Simulation summary

monoclinic Br$_{2}$Cl$_{4}$Rb$_{2}$Zr (C2/m, monoclinic) / optPBE-vdW (remark: doubtful: it includes the strain energy of another functional's geometry) / heat of formation: -2.14 eV/atom
Rb2MnHgCl6 (Fm-3m) / PBEsol (remark: not the ground state) / heat of formation: -1.35 eV/atom
monoclinic Au$_{3}$BaO$_{6}$Sr$_{2}$ (C2/m, monoclinic) / MACE-MPA-0 (machine-learned potential) / heat of formation: -1.54 eV/atom
orthorhombic Ca$_{2}$Zn$_{3}$ (Immm, orthorhombic) / BEEF-vdW (remark: doubtful: it includes the strain energy of another functional's geometry) / heat of formation: -0.26 eV/atom
KTlCl2 (R3m) / mBEEF (remark: doubtful: it includes the strain energy of another functional's geometry) / heat of formation: -1.70 eV/atom
orthorhombic F$_{8}$PdPt (Imm2, orthorhombic) / HSE06 / heat of formation: -1.27 eV/atom
Fe2CoNi4 (R3m) / r2SCAN / heat of formation: 0.00 eV/atom
Y3Cu3AlIn2 (Amm2) / PBEsol / heat of formation: -0.49 eV/atom
La3Y2Au3 (Immm) / PBEsol / heat of formation: -0.57 eV/atom
hexagonal MgRh$_{2}$ (P6$_{3}$/mmc, hexagonal) / HSE06 (remark: doubtful: it includes the strain energy of another functional's geometry) / heat of formation: -0.39 eV/atom
ZnAlNO (Pca21) / r2SCAN+D3(BJ)-ATM / heat of formation: -1.71 eV/atom
monoclinic As$_{2}$O$_{8}$SrZr (C2/m, monoclinic) / r2SCAN / heat of formation: -2.38 eV/atom
hexagonal Ga$_{3}$Nb$_{2}$Pt (P6$_{3}$/mmc, hexagonal) / HSE06 (remark: doubtful: it includes the strain energy of another functional's geometry) / heat of formation: -0.63 eV/atom
α-AgMgSb / PET-OMAD-S (machine-learned potential) / heat of formation: -0.24 eV/atom
MnFeGe (Pmmn) / r2SCAN / heat of formation: -0.16 eV/atom
triclinic La$_{2}$O$_{9}$W$_{2}$ (P$\bar{1}$, triclinic) / r2SCAN+rVV10 (remark: doubtful: it includes the strain energy of another functional's geometry) / heat of formation: -3.08 eV/atom; vs expt.: formation enthalpy = -3707 kJ/mol
orthorhombic Cu$_{4}$In$_{5}$PbTi$_{6}$ (Amm2, orthorhombic) / r2SCAN / heat of formation: -0.16 eV/atom
tetragonal RuTa$_{5}$W$_{4}$ (P4/mmm, tetragonal) / r2SCAN+SOC (remark: doubtful: it includes the strain energy of another functional's geometry) / heat of formation: -0.19 eV/atom
monoclinic Fe$_{2}$Mn$_{2}$Ni$_{5}$Pt$_{4}$ (Cm, monoclinic) / PET-OMat-S (machine-learned potential) / heat of formation: -0.17 eV/atom
Zr2Ni2Au (P4/mbm) / SCAN+rVV10 (remark: doubtful: it includes the strain energy of another functional's geometry) / heat of formation: -0.69 eV/atom
cubic CoMnSiV (F$\bar{4}$3m, cubic) / r2SCAN (remark: doubtful: it includes the strain energy of another functional's geometry) / heat of formation: -0.41 eV/atom
orthorhombic AlCo$_{6}$Fe$_{5}$ (Immm, orthorhombic) / r2SCAN / heat of formation: -0.29 eV/atom
monoclinic SSe$_{4}$TeW$_{3}$ (Cm, monoclinic) / r2SCAN+D3(BJ) / heat of formation: -0.57 eV/atom
hexagonal CaOSZn (P6$_{3}$mc, hexagonal) / r2SCAN+D3(BJ)-ATM (remark: doubtful: it includes the strain energy of another functional's geometry) / heat of formation: -2.15 eV/atom